Relaxed structures from a DFT study of the N vacancy at the perfect screw dislocation in BN (F-43m)

They can include metastable forms and reference structures, such as a clean host or a free molecule. Learned potentials proposed many of the starting structures, and made any amorphous part.

The defect in the dipole's cell (B288N287, net moment 1 μB), relaxed in r2SCAN:
575
Lattice="13.5706 -12.5353 1.2763 13.1723 12.5353 -1.2763 0 0 10.2107" pbc="T T T"
N 7.886 5.992 -0.605
B 9.376 6.498 -0.478
N 9.373 8.053 -0.456
N 10.88 3.886 -0.354
N 16.787 6.024 -0.358
B 18.268 6.549 -0.434
N 15.321 3.927 -0.276
B 12.356 4.418 -0.311
B 16.792 4.462 -0.329
N 12.348 5.983 -0.335
B 13.823 6.518 -0.31
N 13.814 8.083 -0.283
B 10.853 8.578 -0.337
B 15.285 8.619 -0.277
N 13.878 1.821 -0.158
B 15.336 2.362 -0.193
N 10.844 10.137 -0.248
N 15.264 10.186 -0.196
B 12.302 10.677 -0.164
B 9.508 0.192 0.008
B 25.07 0.23 0.036
B 2.738 0.282 0.027
B 13.919 0.252 -0.02
B 16.924 -1.81 0.188
N 8.153 -0.388 0.244
B 7.049 0.385 0.245
N 2.706 1.849 0.17
N 11.049 -2.402 0.251
B 4.159 2.396 0.253
N 4.161 3.951 0.341
B 19.95 -3.91 0.511
N 19.953 -2.337 0.463
B 8.085 -1.862 0.48
N 7.131 1.863 0.507
B 22.013 2.322 0.49
N 22.016 3.888 0.517
B 5.639 4.474 0.458
B 7.133 6.532 0.603
B 6.577 -3.903 0.765
N 6.573 -2.339 0.814
B 21.43 -1.892 0.772
N 20.547 1.802 0.775
B 8.652 2.329 0.792
N 8.642 3.893 0.763
B 19.016 4.469 0.814
N 10.122 5.973 0.843
N 19.016 6.024 0.793
N 5.09 -4.423 0.864
N 17.537 3.945 0.932
B 10.131 4.411 0.864
B 11.603 6.5 0.92
B 16.042 6.54 0.941
N 11.597 8.061 0.949
B 17.544 2.385 1.022
N 13.104 3.904 0.997
B 14.575 4.441 0.991
N 14.567 6.006 0.965
N 16.033 8.105 0.965
B 13.068 8.597 1.005
B 3.551 -1.81 1.085
N 11.663 1.797 1.077
N 16.085 1.846 1.104
B 13.123 2.337 1.077
N 13.051 10.162 1.087
B 14.509 10.703 1.124
B 16.116 0.278 1.247
N 10.291 -0.321 1.341
N 14.671 -0.265 1.294
N 19.099 -0.252 1.28
N 25.838 -0.29 1.256
N 3.495 -0.237 1.256
B 11.719 0.222 1.263
B 22.888 0.222 1.318
B 0.542 0.255 1.299
B 4.921 0.321 1.335
B 20.572 0.272 1.28
B 14.708 -1.833 1.427
N 11.855 -10.739 1.48
B 13.318 -10.197 1.477
B 13.267 -3.939 1.548
N 13.253 -2.376 1.466
N 17.687 -2.338 1.542
B 10.3 -1.881 1.524
N 4.906 1.877 1.526
N 13.301 -8.632 1.556
B 14.77 -8.092 1.561
N 14.765 -6.53 1.586
B 11.801 -6.037 1.633
B 16.239 -5.993 1.61
N 11.798 -4.478 1.604
N 16.232 -4.432 1.585
B 17.707 -3.901 1.626
B 19.147 -1.8 1.572
N 22.797 1.766 1.606
B 10.327 -8.127 1.69
N 10.322 -6.567 1.709
N 8.838 -2.421 1.701
B 6.367 2.408 1.709
N 19.214 -6.51 1.756
B 8.83 -3.953 1.773
N 6.389 3.944 1.783
B 7.332 -6.004 1.949
N 20.703 -4.444 1.87
B 21.258 4.438 1.876
N 7.885 5.995 1.947
N 7.332 -4.447 1.957
B 22.191 -3.942 2.042
N 19.766 3.944 2.035
B 7.887 4.438 1.952
N 22.187 -2.373 2.097
B 19.763 2.403 2.106
B 9.374 6.505 2.07
B 18.268 6.55 2.118
N 9.371 8.063 2.089
B 4.338 -3.901 2.2
N 9.429 1.778 2.226
N 10.88 3.887 2.198
B 12.356 4.419 2.241
B 16.793 4.463 2.22
N 12.347 5.984 2.217
N 16.787 6.024 2.194
B 13.822 6.519 2.242
B 10.85 8.583 2.212
N 4.318 -2.329 2.282
B 23.665 -1.871 2.301
B 5.787 -1.797 2.25
N 18.293 1.864 2.29
B 10.898 2.315 2.279
N 15.321 3.928 2.276
N 13.813 8.083 2.269
B 15.284 8.619 2.276
N 10.842 10.14 2.299
N 13.878 1.821 2.394
B 15.336 2.362 2.357
N 15.263 10.187 2.356
B 12.301 10.68 2.386
N 1.297 -0.263 2.533
N 23.645 -0.315 2.494
N 5.696 -0.208 2.535
B 13.918 0.252 2.532
B 18.304 0.294 2.481
N 12.476 -0.292 2.581
N 16.864 -0.242 2.561
B 9.508 0.192 2.561
B 25.09 0.231 2.574
B 2.74 0.282 2.58
N 14.072 -10.713 2.711
B 15.528 -10.169 2.746
N 15.463 -2.351 2.747
B 12.504 -1.858 2.72
B 16.919 -1.81 2.737
N 2.707 1.85 2.723
B 11.1 -10.219 2.829
N 15.517 -8.606 2.827
N 14.013 -4.454 2.835
B 15.483 -3.916 2.828
N 11.049 -2.402 2.804
N 8.153 -0.387 2.796
B 7.049 0.385 2.797
B 4.159 2.396 2.805
N 11.077 -8.653 2.908
B 12.553 -8.117 2.865
B 16.986 -8.067 2.881
N 12.546 -6.554 2.888
N 16.985 -6.509 2.909
B 14.02 -6.016 2.862
B 11.053 -3.958 2.891
N 4.161 3.951 2.893
B 9.576 -6.036 3.031
B 18.465 -5.982 2.984
N 9.577 -4.487 3.007
N 18.462 -4.422 2.962
N 19.948 -2.342 3.011
B 8.085 -1.861 3.033
B 5.639 4.475 3.01
B 19.947 -3.899 3.064
N 7.131 1.863 3.059
B 22.008 2.348 3.061
N 22.018 3.901 3.069
N 8.086 -6.542 3.157
B 7.132 6.535 3.156
B 6.577 -3.903 3.318
B 20.442 0.391 3.302
N 20.514 1.903 3.321
B 8.651 2.33 3.345
N 8.642 3.894 3.315
N 19.016 6.024 3.346
N 5.09 -4.423 3.417
N 6.573 -2.339 3.367
B 21.455 -1.846 3.351
B 10.13 4.413 3.416
B 19.015 4.47 3.366
N 10.121 5.976 3.394
N 13.104 3.905 3.549
N 17.538 3.946 3.482
B 14.575 4.441 3.543
N 14.567 6.006 3.518
B 11.601 6.502 3.472
B 16.042 6.54 3.493
N 11.595 8.063 3.501
N 16.033 8.105 3.518
B 3.55 -1.81 3.638
N 21.546 -0.394 3.615
N 11.663 1.797 3.63
B 13.123 2.337 3.629
B 17.544 2.387 3.565
B 13.066 8.598 3.557
N 13.049 10.162 3.64
N 16.085 1.847 3.654
B 14.507 10.704 3.677
N 14.672 -0.265 3.847
N 25.842 -0.29 3.804
N 3.495 -0.237 3.809
N 19.074 -0.205 3.795
B 11.719 0.223 3.816
B 16.117 0.28 3.795
N 10.292 -0.321 3.894
B 22.873 0.2 3.86
B 0.543 0.255 3.851
B 4.921 0.321 3.888
N 11.86 -10.739 4.031
B 13.32 -10.196 4.03
N 13.254 -2.375 4.019
B 14.709 -1.832 3.98
N 13.302 -8.631 4.109
B 14.771 -8.091 4.113
N 14.766 -6.529 4.139
N 16.233 -4.429 4.138
B 13.267 -3.938 4.1
N 17.69 -2.327 4.092
B 10.3 -1.881 4.077
B 19.154 -1.775 4.103
N 4.906 1.877 4.079
B 10.329 -8.122 4.244
B 11.802 -6.035 4.185
B 16.24 -5.991 4.162
N 11.798 -4.476 4.156
B 17.71 -3.895 4.177
N 22.799 1.781 4.165
N 10.324 -6.564 4.261
N 19.214 -6.509 4.309
B 8.831 -3.953 4.326
N 8.838 -2.421 4.253
B 6.367 2.408 4.261
N 6.389 3.944 4.335
N 20.704 -4.445 4.423
B 21.256 4.442 4.433
B 7.332 -6.002 4.502
N 7.332 -4.446 4.51
B 7.886 4.438 4.504
N 7.886 5.994 4.5
B 22.199 -3.948 4.606
N 19.764 3.947 4.597
B 9.375 6.502 4.627
N 22.211 -2.421 4.678
B 19.757 2.402 4.654
N 16.788 6.024 4.746
B 18.268 6.55 4.671
N 9.375 8.052 4.651
B 4.338 -3.901 4.753
N 4.317 -2.329 4.835
B 5.787 -1.797 4.803
N 9.429 1.778 4.779
N 18.29 1.875 4.843
B 10.898 2.316 4.831
N 10.88 3.888 4.751
N 15.322 3.927 4.829
B 12.356 4.42 4.793
B 16.792 4.463 4.773
N 12.347 5.985 4.77
B 13.822 6.519 4.795
N 13.812 8.084 4.823
B 10.851 8.58 4.769
B 15.283 8.619 4.829
B 23.669 -1.878 4.862
N 13.878 1.821 4.946
B 15.336 2.363 4.909
N 10.846 10.136 4.86
N 15.262 10.187 4.91
B 12.3 10.679 4.943
B 18.315 0.322 5.01
N 1.296 -0.263 5.087
N 12.477 -0.292 5.134
N 23.668 -0.319 5.056
N 5.696 -0.208 5.088
N 16.877 -0.236 5.114
B 9.508 0.192 5.114
B 25.089 0.226 5.128
B 2.738 0.282 5.133
B 13.919 0.252 5.084
N 14.073 -10.713 5.264
B 15.529 -10.169 5.299
N 15.466 -2.348 5.299
B 12.504 -1.858 5.272
B 16.925 -1.804 5.287
N 8.153 -0.387 5.349
N 2.706 1.85 5.276
B 11.093 -10.216 5.386
N 15.517 -8.606 5.379
B 12.553 -8.115 5.418
B 16.986 -8.066 5.433
N 12.547 -6.552 5.44
B 14.021 -6.015 5.415
N 14.015 -4.452 5.388
B 11.053 -3.957 5.444
B 15.484 -3.914 5.38
N 11.049 -2.402 5.356
B 7.049 0.385 5.351
B 4.159 2.396 5.358
N 4.161 3.951 5.446
N 11.079 -8.649 5.461
N 16.985 -6.508 5.461
B 18.465 -5.981 5.536
N 18.462 -4.42 5.514
B 9.576 -6.035 5.584
N 9.577 -4.486 5.56
B 19.948 -3.897 5.612
N 19.951 -2.337 5.565
B 8.085 -1.861 5.585
N 7.13 1.863 5.612
B 22.018 2.331 5.595
N 22.014 3.894 5.621
B 5.639 4.475 5.563
N 8.086 -6.54 5.711
B 7.132 6.534 5.708
B 6.577 -3.903 5.871
N 6.573 -2.339 5.92
B 21.451 -1.857 5.898
N 20.507 1.863 5.869
B 8.651 2.33 5.897
N 8.642 3.893 5.868
B 19.015 4.471 5.92
N 10.122 5.972 5.95
N 19.016 6.024 5.901
N 5.089 -4.423 5.97
N 17.537 3.947 6.037
B 10.131 4.411 5.969
B 11.602 6.5 6.026
B 16.042 6.539 6.046
N 21.524 -0.385 6.139
B 20.417 0.39 6.113
B 17.54 2.391 6.12
N 13.105 3.904 6.102
B 14.576 4.441 6.096
N 14.567 6.005 6.07
N 11.596 8.062 6.057
N 16.033 8.104 6.071
B 13.065 8.597 6.112
B 3.549 -1.81 6.192
N 11.664 1.797 6.183
N 16.085 1.848 6.207
B 13.124 2.337 6.182
N 13.048 10.162 6.196
B 14.505 10.703 6.232
B 16.12 0.282 6.347
N 10.292 -0.321 6.446
N 14.675 -0.264 6.399
N 25.842 -0.29 6.363
N 3.494 -0.237 6.363
N 19.072 -0.209 6.381
B 11.72 0.223 6.369
B 22.873 0.197 6.389
B 0.54 0.254 6.407
B 4.92 0.32 6.441
B 14.711 -1.831 6.532
N 11.861 -10.737 6.584
B 13.318 -10.196 6.583
N 13.255 -2.375 6.572
N 17.692 -2.327 6.646
B 10.3 -1.881 6.63
N 4.905 1.877 6.632
N 13.303 -8.63 6.662
B 14.771 -8.091 6.666
N 14.766 -6.528 6.692
B 11.802 -6.035 6.738
B 16.24 -5.991 6.715
N 11.799 -4.476 6.709
N 16.234 -4.429 6.69
B 13.268 -3.938 6.653
B 17.71 -3.896 6.729
B 19.157 -1.789 6.667
N 22.799 1.778 6.713
B 10.328 -8.124 6.796
N 10.323 -6.564 6.814
N 8.838 -2.421 6.806
B 6.367 2.408 6.814
N 19.214 -6.509 6.861
B 8.831 -3.953 6.879
N 6.389 3.944 6.888
N 20.704 -4.445 6.977
B 21.258 4.436 6.984
B 7.332 -6.002 7.055
N 7.332 -4.446 7.063
B 7.886 4.437 7.057
N 7.886 5.993 7.053
B 22.198 -3.949 7.161
N 22.206 -2.415 7.239
B 19.743 2.403 7.221
N 19.764 3.94 7.151
B 9.376 6.499 7.18
B 18.268 6.548 7.226
N 9.375 8.052 7.206
B 4.338 -3.901 7.306
N 9.429 1.777 7.332
N 10.88 3.886 7.304
B 12.356 4.418 7.346
B 16.793 4.462 7.328
N 12.347 5.983 7.323
N 16.788 6.023 7.3
B 13.822 6.518 7.348
B 10.85 8.579 7.323
N 4.317 -2.33 7.388
B 23.663 -1.877 7.418
B 5.787 -1.798 7.356
N 18.284 1.873 7.402
B 10.898 2.315 7.384
N 15.322 3.927 7.383
N 13.813 8.083 7.376
B 15.284 8.619 7.382
N 10.839 10.139 7.418
N 13.88 1.821 7.5
B 15.337 2.362 7.464
N 15.263 10.186 7.462
B 12.295 10.679 7.498
N 1.292 -0.264 7.643
N 23.649 -0.319 7.614
N 5.696 -0.208 7.641
B 13.922 0.252 7.638
B 18.298 0.319 7.587
N 12.479 -0.292 7.686
N 16.872 -0.238 7.672
B 9.508 0.192 7.667
B 25.078 0.226 7.683
B 2.736 0.282 7.687
N 14.073 -10.713 7.818
B 12.505 -1.858 7.825
B 16.924 -1.807 7.842
N 2.706 1.849 7.829
B 11.093 -10.218 7.936
B 15.528 -10.169 7.851
N 15.517 -8.606 7.932
N 14.015 -4.453 7.941
B 15.484 -3.914 7.933
N 11.05 -2.402 7.909
N 15.466 -2.349 7.852
N 8.153 -0.388 7.902
B 7.049 0.385 7.902
B 4.158 2.396 7.911
N 11.079 -8.649 8.013
B 12.553 -8.115 7.97
B 16.986 -8.067 7.986
N 12.547 -6.553 7.993
N 16.985 -6.508 8.014
B 14.021 -6.015 7.967
B 11.053 -3.958 7.996
N 4.16 3.951 7.999
B 9.575 -6.036 8.137
B 18.465 -5.982 8.089
N 9.577 -4.487 8.112
N 18.462 -4.421 8.067
N 19.948 -2.339 8.12
B 8.085 -1.862 8.138
B 22.02 2.327 8.144
B 5.639 4.473 8.116
B 19.947 -3.9 8.165
N 7.13 1.862 8.165
N 22.014 3.89 8.173
N 8.085 -6.543 8.264
B 7.132 6.53 8.26
B 6.577 -3.903 8.424
N 20.507 1.854 8.424
N 8.642 3.892 8.421
N 5.09 -4.424 8.523
N 6.573 -2.339 8.473
B 21.445 -1.858 8.456
B 8.651 2.329 8.45
B 10.131 4.41 8.522
B 19.017 4.463 8.478
N 10.122 5.972 8.503
N 19.017 6.019 8.455
N 17.539 3.944 8.593
B 14.576 4.44 8.649
N 14.567 6.005 8.623
B 11.603 6.499 8.579
B 16.042 6.539 8.599
N 11.597 8.06 8.609
N 16.033 8.105 8.624
B 3.55 -1.81 8.744
B 20.409 0.39 8.723
N 11.663 1.797 8.735
B 13.124 2.337 8.735
B 17.544 2.387 8.683
N 13.105 3.904 8.655
B 13.067 8.596 8.664
N 13.05 10.162 8.747
N 21.512 -0.39 8.758
N 16.088 1.846 8.765
B 14.508 10.703 8.783
N 25.826 -0.29 8.922
N 3.494 -0.237 8.915
N 19.066 -0.213 8.938
B 11.72 0.222 8.921
B 16.122 0.28 8.908
N 10.292 -0.321 8.999
N 14.676 -0.265 8.955
B 22.858 0.201 8.952
B 0.535 0.254 8.962
B 4.921 0.32 8.993
N 11.858 -10.738 9.137
B 13.317 -10.196 9.135
N 13.254 -2.375 9.125
B 14.711 -1.832 9.086
N 13.302 -8.631 9.214
B 14.771 -8.092 9.219
N 14.766 -6.529 9.244
N 16.234 -4.43 9.243
B 13.267 -3.939 9.206
N 17.691 -2.33 9.201
B 10.3 -1.881 9.182
B 19.151 -1.788 9.22
N 4.906 1.877 9.184
B 10.327 -8.126 9.348
B 11.801 -6.036 9.291
B 16.239 -5.992 9.268
N 11.798 -4.477 9.262
B 17.71 -3.898 9.283
N 22.8 1.777 9.263
N 10.322 -6.566 9.367
N 19.214 -6.51 9.414
B 8.83 -3.954 9.431
N 8.838 -2.422 9.359
B 6.367 2.408 9.367
N 6.389 3.944 9.441
N 20.705 -4.448 9.531
B 21.257 4.431 9.539
B 7.332 -6.005 9.608
N 7.332 -4.448 9.615
B 7.887 4.436 9.61
B 22.197 -3.96 9.714
N 19.769 3.927 9.709
N 22.197 -2.412 9.795
B 19.759 2.372 9.795
B 4.338 -3.901 9.858
N 4.317 -2.329 9.94
B 5.787 -1.798 9.908
N 9.429 1.777 9.884
B 10.898 2.315 9.937
B 23.658 -1.88 9.977
N 18.295 1.862 9.964
N 1.294 -0.263 10.193
N 12.477 -0.292 10.239
N 23.599 -0.316 10.195
N 5.696 -0.208 10.193
N 16.88 -0.242 10.233
B 18.326 0.3 10.163
N 14.07 -10.714 10.371
B 15.527 -10.17 10.404
N 15.465 -2.35 10.405
B 12.504 -1.859 10.378
B 11.092 -10.218 10.486
N 15.517 -8.606 10.485
B 12.552 -8.116 10.522
B 16.986 -8.067 10.539
N 12.546 -6.554 10.546
B 14.02 -6.016 10.52
N 14.014 -4.454 10.493
B 11.052 -3.959 10.549
B 15.483 -3.915 10.486
N 11.078 -8.651 10.566
N 16.985 -6.509 10.567
B 18.465 -5.983 10.642
N 18.463 -4.421 10.62
B 9.575 -6.038 10.689
N 9.576 -4.488 10.665
N 8.086 -6.546 10.816
